Calculated properties

tetragonal Pb2SnSe3 in I4/mmm, no. 139, (100) facet, film thickness 6.4 Å by optB86b-vdW (remark: doubtful) → work function 4.3 eV
rhombohedral zinc germanium dinitride in R3m, no. 160, N-site Si (next to 1 Ge and 3 Zn), -0.8% biaxial strain in the (0001) plane (indexed on the ordered cell), 1 in 14 by PBE+D3 (remark: doubtful: it includes the strain energy of another functional's geometry) → energy of substitution 4.7 eV
hexagonal Mn6SnBi in P-6m2, no. 187, neutral Mn vacancy (10-fold site), 24 atoms/cell by LDA → density of states within about 0.4 eV of the Fermi energy 1.107 states/eV per atom, spin polarization around the Fermi energy 7.95 %, net spin magnetisation per cell 35.56 μB, maximum atom-resolved spin moment 3.107 μB
β-trisilicon tetranitride in P63/m, no. 176, neutral interstitial O atom, 28-site supercell, μ_N at the N-rich limit by r²SCAN (remark: doubtful: it includes the strain energy of another functional's geometry) → formation energy 1.7 eV
CaCdBr4 in P2/m by PBE+D3(BJ) → length of lattice vector a 6.302 Å, lattice constant b 4.097 Å, lattice parameter c 7.071 Å, density ρ 4.294 g/cm³, average nearest-neighbor distance 2.823 Å, lattice angle β of the conventional cell 90.34 °
cubic VMn2Al in Fm-3m, no. 225, Al-site Ni, 25% Ni doping by AM05 (remark: doubtful) → density of states within about 0.4 eV of the Fermi energy 0.939 states/eV per atom, spin polarization around the Fermi energy -26.34 %, net spin magnetisation per cell 12.8 μB, maximum atom-resolved spin moment 2.106 μB
NaNbCl6 in P21/c, sheet, 1 layer by PBE → ionization potential (IP) 7.6 eV
cubic potassium trichlorocadmate in Pm-3m, no. 221 by PBE → cell volume per atom 29 Å3/atom
AlB2P2As in P3m1 by PBE → static k value 11
NaCl-type lutetium(III) nitride, (001) facet, film thickness 14.3 Å by WC (remark: doubtful: it includes the strain energy of another functional's geometry) → surface energy γ 1.3 J/m²
BiSI in Pnma, neutral S vacancy, 24-atom cell, from the pure elements by PET-OMat-S+D3(BJ) (machine-learned potential) (remark: doubtful: it relaxed to a cell whose proportions differ from the given one's by over 8%) → formation energy 1.7 eV
trigonal W2MoN3 in P3m1, no. 156, Mo-site Sb (site 2 of 2), 1 out of 8 by PBEsol → density of states within about 0.4 eV of the Fermi energy 0.608 states/eV per atom
rhombohedral ordered AlP0.2As0.6Sb0.2 in R3m, no. 160, (11-20) facet, film thickness 6.0 Å by LDA → surface energy γ 0.9 J/m²
rhombohedral FePdSi4 in R-3m, no. 166, neutral Fe vacancy, 24 atoms/cell by AM05 → density of states within about 0.4 eV of the Fermi energy 0.373 states/eV per atom
hexagonal HfSe in P-6m2, no. 187, (11-20) facet, film thickness 8.7 Å by r²SCAN → density of states within about 0.2 eV of the Fermi energy 0.502 states/eV per atom
titanium(III) nitride, (110) facet, film thickness 4.5 Å by LDA (remark: doubtful: it includes the strain energy of another functional's geometry) → surface energy γ 3.4 J/m²
monoclinic niobium diarsenide in C2/m, no. 12, (100) facet, film thickness 16.4 Å by r²SCAN (remark: doubtful: it includes the strain energy of another functional's geometry) → surface energy γ 1.5 J/m²
monoclinic Mg4Zn3O7 in C2/m, no. 12, neutral O vacancy (site 4 of 4), 56-atom supercell, referenced to the pure elements by r²SCAN → formation energy 5.7 eV
rhombohedral Sc2FeCoO6 in R3, no. 146 by PBEsol → ΔHf -2.3 eV atom⁻¹
trigonal ordered Hg0.5Zn0.5S0.5Se0.5 in P3m1, no. 156, (11-20) facet, film thickness 8.0 Å by HSEsol → ionization potential (IP) 6.3 eV
monoclinic Pt3NiSi4 in Pm, no. 6 by PBEsol → density of states within about 0.4 eV of the Fermi energy 0.265 states/eV per atom
α-elemental bismuth, (11-20) facet, film thickness 11.4 Å by r2SCAN+rVV10 (remark: doubtful: it includes the strain energy of another functional's geometry) → surface energy γ 0.5 J/m² [observed: Bi (phase not stated): mean surface energy = 0.55 J/m² (523 K, approximate value)]
monoclinic ordered W0.5Mo0.5S2 in Cm, no. 8 by r2SCAN+D3(BJ) → length of lattice vector a 12.46 Å, lattice constant b 3.171 Å, lattice parameter c 10.99 Å, density ρ 6.312 g/cm³, average nearest-neighbor distance 2.400 Å, lattice angle β of the conventional cell 98.46 °
rhombohedral ordered Si0.5Ge0.125Sn0.375 in R3m, no. 160, neutral Si vacancy (site 3 of 4), 32 atoms/cell by PBE → density of states within about 0.4 eV of the Fermi energy 0.160 states/eV per atom
orthorhombic Fe3Pd in Cmmm, no. 65, (010) facet, film thickness 8.4 Å by PBE → magnetic moment per atom 2.1 μB per atom
titanium monosilicide, (100)-oriented film, with a thickness of about 7 Å by PBEsol → density of states within about 0.2 eV of the Fermi energy 0.682 states/eV per atom
monoclinic Zr3S4Se2 in C2/m, no. 12 by PBE+D3(BJ) → average distance from Zr to its 6 nearest neighbors 2.600 Å
boron monophosphide, two-dimensional (2D) nanosheet by PBEsol → electron affinity 4.3 eV
Zn15P2S13 in P1, close pair by HSE06 (remark: doubtful: the moment doesn't fit the electron count, so bands are partly filled on this k-mesh) → computed widest band gap in the vicinity of the Fermi level 1.845 eV, computed gap between the highest occupied and lowest unoccupied levels 0.000 eV, net spin magnetisation per cell 1 μB, maximum atom-resolved spin moment 0.178 μB
B2 IrAl, (110) facet, film thickness 4.2 Å by PBE → density of states within about 0.2 eV of the Fermi energy 0.783 states/eV per atom
alpha-lithium metagallate, (11-20) facet, film thickness 7.3 Å by PBE (remark: doubtful: it includes the strain energy of another functional's geometry) → surface energy γ 1.5 J/m²
orthorhombic Li3La3Si4 in Amm2, no. 38 by MACE-MPA-0 (machine-learned potential) (remark: doubtful: the cell and its end members may not have kept one structure) → ΔE_mix vs. P4/mbm La3Si2 and P4/mbm Li3Si2 146.8 meV atom⁻¹